First-principles data

| crystal | functional | interface energy [J/m²] |
|---|---|---|
| TiSi2/ZnTe (110) | r²SCAN | 1.39 |